Simulation summary

| formula | symmetry | case | measured | method | result |
|---|---|---|---|---|---|
| Sr2PbSnO6 | P21/c | at 8 GPa | - | DFT-r2SCAN | volume 13 Å³ per atom |
| BaLaAgS3 | #63 | +3% uniaxial strain along [001], other dimensions held | - | DD-RSH-CAM | calculated band gap 3.2 eV |
| GaZn2SbSO5 | P1 | - | - | DFT-r2SCAN | density 5.897 g/cm³; mean distance to the nearest neighbour 1.980 Å; lattice constant a 5.309 Å; lattice constant b 5.320 Å; lattice constant c 5.610 Å; mean distance from the Ga site to its 5 nearest neighbours 2.035 Å |
| FrLuSe2 | #166 | +0.8% biaxial strain in the (10-10) plane | - | DFT-HSE06 | calculated smallest direct gap 2.644 eV |
| YNbN2 | #194 | - | - | DFT-PBEsol | elastic constant C33 520.8 GPa; elastic constant C44 177.5 GPa; Poisson's ratio (Hill average) 0.226; longitudinal speed of sound in a polycrystal 8.088 km/s; transverse speed of sound in a polycrystal 4.815 km/s; elastic Debye temperature 695.2 K |
| Mo5NbRh2 | P-4m2 | on the lattice of Ta5NbRh2 | - | DFT (LDA) | density of states within about 0.2 eV of the Fermi level 1.397 states/eV per atom |
| K5CuO4 | #12 | - | - | GW (G0W0 from HSE06) | calculated band gap 2.8 eV |
| Nb4GaSi | #97 | - | - | MACE-MPA-0 (machine-learned potential) | formation energy -0.4 eV per atom |
| NiWSe4 | P2/c | - | - | HISS | density of states within about 0.4 eV of the Fermi level 0.425 states/eV per atom |
| CaGeN | #129 | - | - | DFT-r2SCAN | formation energy -0.8 eV per atom |
| HfSe | P63/mmc | - | - | DFT-PBEsol | phonon-limited resistivity at 300 K 24 μΩ cm |
| CsHO | #36 | +1.5% biaxial strain in the (001) plane | - | DD-r2SCANH | calculated band gap 7.4 eV |
| Ca3Hf2ZrBi6 | #12 | - | - | DFT-PBEsol | volume 29 Å³ per atom |
| TaNbIn | I4mm | - | - | DFT-PBEsol | bulk modulus 151 GPa |
| Hf2Pd | #139 | - | a = 3.251, c = 11.061 Å (C11b) | DFT-r2SCAN | density 13.31 g/cm³; mean distance to the nearest neighbour 2.876 Å; lattice constant a 3.268 Å; lattice constant c 10.83 Å; mean distance from the Hf site to its 9 nearest neighbours 2.997 Å |
| BaSrZn2Si2 | #164 | - | - | DFT-PBEsol | volume 24 Å³ per atom |